DFT results

otherwise H-terminated Si(110), band of the Si-H stretch of SiH3 bonded to Si (2 modes per cell) at the reacting site after the step Si2H6(g) → Si2H5* + H* (at two bonded surface atoms (bare Si and bare Si)), computational cell 1.3 nm² in area by DFT (PBEsol) (remark: not checked against measurements; the product may have lower forms) → integrated IR absorption intensity per cell, polarised along the surface normal 61 km/mol
amorphous SiO₂ surface model (OH coverage = 4.1 nm⁻²), band of the Si-O stretch of OH bonded to Si (mixed with the motion of the slab's own bonds; the lower in wavenumber of 2 such; one mode per cell) at the reacting site before the step O-H* + SiHCl3 → O-SiHCl2* + HCl, computational cell 1.5 nm² in area by DFT (PBEsol) (remark: not checked against measurements; one small patch, and a learned potential made the glass; less sure, as it couples to atoms that were held; rough, from few k-points) → in-plane IR intensity per cell (x + y) 77 km/mol